Crystal  System  Functional  Remark  Result
amorphous In-Ga-Zn oxide (In:Ga:Zn = 1:3:6)  O atom (neighbours Ga at 1.84 Å (which has 4 O), Ga at 1.87 Å (4 O), Zn at 2.01 Å (5 O)), defect-free, quenched sample 1  r2SCAN  not checked against measurements; a learned potential made the glass  initial-state O 1s binding-energy shift (relative to its element's mean in the defect-free film) 0.07 eV
bare Cu(111)  Si atom (bonded to 3 H and N, and to 2 Cu of the surface) of intact adsorbed SiH3(NiPr2), coverage 1.14 per nm²  RPBE ΔSCF on r²SCAN+rVV10 geometries  not checked against measurements; at best metastable, as a reacted form is lower  core-level Si 2p3/2 binding-energy shift (relative to Si bonded to 3 H and N in gaseous SiH3(NiPr2), after adding the adsorbate-free surface's work function) -1.27 eV